Q: What does r2SCAN+U give for Fe2Si2O5(OH)4 (P1)?
A: The net magnetic moment μ is 0.00 μB per atom.

Task: estimate the r²SCAN result for YMg2B6 (Pmma).
Answer: net magnetic moment μ 0.00 μB per atom

Q: What does r2SCAN+U give for CoFe2CrO6 (R32)?
A: The net magnetic moment μ is 0.00 μB per atom.

Task: estimate the HSE result for Sc4N2S3 (Pnnm).
Answer: net magnetic moment μ 0.00 μB per atom

Q: What does r²SCAN give for CdMnSe2 (P3m1)?
A: The net magnetic moment μ is 0.00 μB per atom.

Q: What does r²SCAN give for Tm3In (Pm-3m) (remark: 4f moments left out)?
A: The net magnetic moment μ is 0.36 μB per atom.

Task: estimate the r2SCAN+rVV10 result for BiTeCl (P-3m1).
Answer: net magnetic moment μ 0.00 μB per atom

Q: What does r2SCAN+U+rVV10 give for Pb3FeAs8O24 (P-31m) (remark: the magnetic order is undecided)?
A: The net magnetic moment μ is 0.11 μB per atom.

Task: estimate the r²SCAN result for RbCr(CO3)2 (R-3) (remark: the magnetic order is undecided).
Answer: net magnetic moment μ 0.30 μB per atom

Task: estimate the HSEsol result for TlAu3S2 (P-3m1).
Answer: net magnetic moment μ 0.00 μB per atom

Q: What does HSE give for BaLu2MgO5 (Pnma)?
A: The net magnetic moment μ is 0.00 μB per atom.

Task: estimate the r2SCAN+rVV10 result for vanadium(III) oxyhydroxide (VO(OH)) (Pmn21).
Answer: net magnetic moment μ 0.50 μB per atom